First-principles data

Q: What does hybrid DFT (HSE06) give for Ni on Te's site in α-TeO2 [P41212] (remark: this charge state isn't settled)?
A: The distance from the Ni atom to its nearest neighbour, O (charge 0) is 1.93 Å and the displacement of the Ni atom from the lattice site (charge 0) is 0.21 Å.